Simulation summary

Ag3Au2Zn (space group Cmmm) by r2SCAN -> density of states at the Fermi energy 0.27 per eV per atom
SrAgGa2Al (space group I-4m2, no. 119) by r2SCAN -> density of states at the Fermi energy 0.32 per eV per atom